Simulation summary

With r2SCAN meta-GGA, we obtain for a Ga atom (bonded to 4 O; 3.82 Å from the defect) at an O vacancy (charge 0; the missing O was bonded to 1 In, 1 Ga and 1 Zn; nearest metals Ga at 1.5 Å, In at 1.8 Å, Zn at 2.5 Å, Ga at 3.3 Å and Ga at 3.5 Å) in amorphous indium gallium zinc oxide with an atomic ratio of In:Ga:Zn = 1:4:1 (remark: not checked against measurements; a learned potential made the glass; with the core hole its sign may differ) an initial-state chemical shift of the Ga 1s binding energy from its mean in the defect-free film of -0.11 eV and a Ga 1s binding energy shift in the initial-state approximation, relative to the same atom without the defect of -0.21 eV. Calculations on Mn_Al in 2H-aluminum nitride (charge 0, spin 2, about C3v symmetry, nucleus: Al with 4 N at 1.88 to 1.91 Å, 3.09 Å from the atom with the most spin, mean of 3 alike) with DD-PBE0 on HSE06 geometries (remark: the isotropic part lacks core polarization) yield an a_iso(²⁷Al) of 5.46 MHz and an axial part b of the aluminum-27 hyperfine interaction (A∥ = A_iso + 2b) of 0.78 MHz.